DFT results

1. Ac4N2SeO2 (C2/m, monoclinic): TM energy of formation -2.1 eV/atom
2. Cd8S2Te5Se (P1, triclinic): SevenNet-l3i5 (machine-learned potential) energy of formation -0.5 eV/atom
3. InGa2Al2Sb5 (I-4m2, tetragonal): r2SCAN transverse speed of sound in a polycrystal 2.466 km/s, elastic Debye temperature 261.6 K
4. CaO (P63/mmc), -0.75% biaxial strain in the (0001) plane: r2SCAN lattice constant a 3.282 Å, lattice constant c 5.812 Å, density 3.434 g/cm³, mean distance to the nearest neighbour 2.388 Å, shortest distance from Ca to its first shell of neighbours 2.388 Å, longest distance from Ca to its first shell of neighbours 2.388 Å; vs experiment: unstrained CaO (rock salt, Fm-3m): density 3.3453 g/cm³ (299 K, X-ray density)